Calculated properties

hexagonal Sc2O2Se [P63/mmc, #194] was studied in diffusion Monte Carlo on cohesion (with LDA's fixed nodes), where its DMC atomization energy per atom equals 6.34 eV per atom.

ZnW2O6 [Pmn21] was studied in r²SCAN+U, where its mean atomic volume equals 11.6 Å^3/atom.

orthorhombic PtGeSe [Pca21, #29] was studied in r²SCAN, where its magnetization M equals 0.00 Bohr magnetons per atom.

Within r²SCAN, orthorhombic K2SrF4 [Pbam, #55] is found to have an E_f of -3.45 eV per atom.

orthorhombic Sr4CoNbO8 [Cmmm, #65] was studied in r²SCAN, where its D_calc equals 5.58 g/cm3, its energy relative to competing phases equals -28 meV atom⁻¹ and its crystal binding energy relative to isolated atoms equals 5.77 eV per atom.

Within r²SCAN, orthorhombic Cu3SiO4 [Cmme, #67] is found to have a maximum magnetic moment on an individual atom of 0.61 μ_B, a saturation magnetic polarisation Js of 0.00 T and an energy by which FM order is favored over the best competing order of -28 meV per magnetic atom.

Within AFQMC on cohesion (with the RPA's size correction), orthorhombic RbNa2P [Pmmn, #59] is found to have an AFQMC atomization energy per atom of 1.99 eV per atom and a fraction of the cohesive energy due to electron correlation of 53.2 %.

trigonal Ga4Al2O9 [P-3c1, #165] was studied in r²SCAN, where its E_f equals -2.47 eV per atom.

Within diffusion Monte Carlo on cohesion (with LDA's fixed nodes), Rb3ScCl6 [Fm-3m] is found to have a DMC atomization energy per atom of 3.785 eV per atom.

A (110) slab of cubic RbSrCl3 was studied in r²SCAN+rVV10 (remark: perhaps lowered by a distortion), where its surface energy σ equals 0.23 J m⁻².

Within the RPA on formation and cohesion (on r²SCAN's orbitals), rhombohedral Hf6ON [R-3, #148] is found to have an atomisation energy per atom within the random phase approximation (RPA) of 6.84 eV per atom and an E_f (RPA) of -1.18 eV per atom.

Within r²SCAN, the (011) surface of TiP2 [Pnma] is found to have a WF of 4.93 eV.